Calculated properties

## titanium(III) nitride (Fm$\bar{3}$m), (100) cleavage through a layer of substitutional Mo on Ti sites, 2.79 Mo per nm² or 1 per 4 primitive cells of the plane, neutral cell, cut between atomic planes 2.12 Å apart, with Ti and N outermost on both sides
r2SCAN results
remark: not checked against measurements
change in unrelaxed cleavage energy per Mo atom with respect to the pristine crystal: 0.14 eV
critical cleavage stress σ$_{c}$ for rigid separation: 33.2 GPa
relative change in peak traction with respect to the pure crystal: 3.7 %